First-principles data

TiMo2 (Cmcm) | SCAN | N(E) within ~0.2 eV of EF 0.836 states/eV per atom